First-principles data

ZnNi4 in I4/m by r²SCAN → logarithmic volume derivative of the magnetic moment 1.39, bulk modulus −V(∂P/∂V) 195 GPa
Mn6Mg4RbO15 in Im-3m by r2SCAN+U → shear modulus 81.7 GPa, Young's modulus of elasticity 202 GPa, transverse contraction ratio 0.24, mass density 4.39 g/cc, bulk modulus −V(∂P/∂V) 127 GPa, elastic anisotropy (universal index) 0.08